{"formula": "gas-phase oxidative addition NbCp(CO)3 + H2O → NbHCp(OH)(CO)3", "xc": "ωB97X-D3(BJ)", "Hirshfeld atomic charge on niobium in reactant 1 [e]": 0.40, "internuclear distance of the reacting O–H bond in the second reactant [angstrom]": 0.96, "second-reactant Mayer bond order for the O–H bond that undergoes reaction": 1.00, "Hirshfeld partial charge on the O atom of the second reactant [e]": -0.33}